Computed values

- bimolecular oxidative-addition reaction between RhH(CO)₃(g) and HI(g) producing RhH₂I(CO)₃(g): transition-state theory with Eckart tunneling on ωB97M-V//ωB97X-D3(BJ) (remark: this method missed its lab check on rates; part of the path wasn't followed, so the barrier may be higher; overstated, as the saddle lies below the reactants; may be far slower at low pressure) decadic logarithm of the reaction rate constant in cm³ per molecule per second at 100 °C in the high-pressure limit -11.9, decadic logarithm of the reaction rate constant in cm³ per molecule per second at 200 °C in the high-pressure limit -12.2, decadic logarithm of the reaction rate constant in cm³ per molecule per second at 300 °C in the high-pressure limit -12.4, decadic logarithm of the reaction rate constant in cm³ per molecule per second at 400 °C in the high-pressure limit -12.5